r²SCAN with HSE06 band edges gives Be on B's site in Ba6SrZr(BO3)6 in R-3 a (+/0) defect level above the top of the valence band of 1.14 eV, a (+/0) defect level below the bottom of the conduction band of 4.73 eV, a (0/-) defect level above the top of the valence band of 1.36 eV and a (0/-) defect level below the bottom of the conduction band of 4.52 eV.
r²SCAN with HSE06 band edges predicts that a Sn(In) center in monoclinic ordered In1.75Ga0.25O3 in No. 15 (reduced coordinates (0, 0.71, 0.25), position 4e) (remark: Its formation energy is below zero at every Fermi level, so either the crystal takes up this defect in bulk, or a competing phase that would limit it isn't listed) has a (+/0) defect level above the top of the valence band of 2.63 eV and a (+/0) defect level below the bottom of the conduction band of 0.02 eV.